DFT results

When orthorhombic AuPd3 [Cmmm] (at 1.5 GPa) is calculated with LDA (VWN), the average DOS within approximately ±0.2 eV of the Fermi level is 1.524 states/eV per atom and the Fermi velocity averaged over the Fermi surface is 2.698 10⁵ m/s. We ran DFT-r2SCAN on tetragonal ordered Ta0.1Nb0.9 [P4/mmm] and found that its average DOS within approximately ±0.2 eV of the Fermi level is 1.519 states/eV per atom. We ran DFT (LDA) on Pd5AuBi [P4/mmm] and found that its average DOS within approximately ±0.2 eV of the Fermi level is 0.653 states/eV per atom. We ran r2SCAN+D3(BJ) on VReSe4 [Cm] (at 4 GPa) and found that its average DOS within approximately ±0.2 eV of the Fermi level is 0.335 states/eV per atom. We ran HISS on DyRu2BP [Cmcm] and found that its average DOS within approximately ±0.2 eV of the Fermi level is 0.324 states/eV per atom, its spin polarization near E_F is -1.18 % and its maximum local spin moment is 5.017 μ_B. When monoclinic Y3ScGeBiSe2 [Pm] is calculated with DFT-HSE06, the average DOS within approximately ±0.2 eV of the Fermi level is 0.247 states/eV per atom. We ran DFT-PBEsol on RuIr3 [Pm-3m] and found that its average DOS within approximately ±0.2 eV of the Fermi level is 0.940 states/eV per atom, its Hill shear modulus is 252.5 GPa, its aggregate Young's modulus Y (VRH) is 620.6 GPa, its elastic stiffness coefficient c11 is 646.0 GPa, its elastic stiffness coefficient c12 is 249.2 GPa and its elastic stiffness coefficient c44 is 296.7 GPa. We ran DFT-HSE06 on monoclinic Co3Pt3Cu [Cm] (+4.5% shear strain between [001] and [010]) (remark: doubtful: the run may have ended in a false, metastable or unconverged electronic or spin state) and found that its average DOS within approximately ±0.2 eV of the Fermi level is 0.294 states/eV per atom, its spin polarization near E_F is -16.58 % and its maximum local spin moment is 2.322 μ_B. We ran v2-sregTM on tetragonal Np (neptunium) [P4/nmm] (+1% biaxial strain in the (001) plane) and found that its average DOS within approximately ±0.2 eV of the Fermi level is 2.144 states/eV per atom and its Fermi velocity averaged over the Fermi surface is 2.071 10⁵ m/s. We ran DFT-HSE06 on cubic IrAg7 [Fm-3m] (at 9 GPa) and found that its average DOS within approximately ±0.2 eV of the Fermi level is 0.310 states/eV per atom. We ran PBEsol+SOC on Lu2ZnSi [P4/mmm] (remark: doubtful) and found that its average DOS within approximately ±0.2 eV of the Fermi level is 0.461 states/eV per atom. When rhombohedral Bi3S4 [R-3m] is calculated with OFR2, the average DOS within approximately ±0.2 eV of the Fermi level is 0.340 states/eV per atom. When InPbTe2 [P4/mmm] is calculated with DFT-HSE06, the average DOS within approximately ±0.2 eV of the Fermi level is 0.315 states/eV per atom. When YPtMn [Pmma] (on the lattice of YNiMn) is calculated with WC, the average DOS within approximately ±0.2 eV of the Fermi level is 0.717 states/eV per atom. When tetragonal FeIr4In3 [P4/mmm] is calculated with DFT-HSE06, the average DOS within approximately ±0.2 eV of the Fermi level is 0.257 states/eV per atom, the spin polarization near E_F is -17.32 % and the maximum local spin moment is 3.759 μ_B. We ran DFT-r2SCAN on hexagonal CoWSb2 [P63/mmc] (remark: doubtful) and found that its average DOS within approximately ±0.2 eV of the Fermi level is 0.473 states/eV per atom. When tetragonal WCo2Ni [P4/mmm] (+2.4% uniaxial strain along [001]) is calculated with WC (remark: doubtful: the average over energy may be far from the value at the Fermi level itself, and can even change the other way), the average DOS within approximately ±0.2 eV of the Fermi level is 0.555 states/eV per atom. When Pd5Zn3 [Cmmm] is calculated with DFT-r2SCAN, the average DOS within approximately ±0.2 eV of the Fermi level is 0.311 states/eV per atom. We ran DFT (LDA) on FeRu6Sb [P4/mmm] (on the lattice of FeNi6Sb) and found that its average DOS within approximately ±0.2 eV of the Fermi level is 0.792 states/eV per atom. When rhombohedral ScHfP2 [R-3m] is calculated with DFT-PBEsol, the average DOS within approximately ±0.2 eV of the Fermi level is 0.351 states/eV per atom, the Fermi velocity averaged over the Fermi surface is 6.784 10⁵ m/s, the Hill shear modulus is 80.14 GPa, the aggregate Young's modulus Y (VRH) is 199.0 GPa, the elastic stiffness coefficient c11 is 230.8 GPa and the elastic stiffness coefficient c12 is 63.65 GPa. We ran DFT (LDA) on monoclinic CoPtAl2 [P21] (+1.5% uniaxial strain along [100]) and found that its average DOS within approximately ±0.2 eV of the Fermi level is 0.759 states/eV per atom and its maximum local spin moment is 0.000 μ_B. When monoclinic Ca3Ga4Si2 [C2/m] (-2% uniaxial strain along [100]) is calculated with DFT-PBEsol, the average DOS within approximately ±0.2 eV of the Fermi level is 0.309 states/eV per atom, the E(ε) − E(0) is 2.612 meV/atom and the applied uniaxial stress (σ > 0 for tension) is -1.824 GPa. We ran DFT (LDA) on orthorhombic SrIrNi [Imma] (+1.6% uniaxial strain along [100], other dimensions held) and found that its average DOS within approximately ±0.2 eV of the Fermi level is 0.790 states/eV per atom. We ran DFT (LDA) on In4PSb3 [R3m] (-2.25% uniaxial strain along [0001]) and found that its average DOS within approximately ±0.2 eV of the Fermi level is 0.061 states/eV per atom.